Simulation summary

At the PBE0 level, Pb4H8N2S2 (No. 15) shows a theoretical E_gap of 2.8 eV.
At the SevenNet-l3i5 (machine-learned potential) level, CrRh6Ag (No. 123) shows a mean atomic volume of 14 Å³ per atom.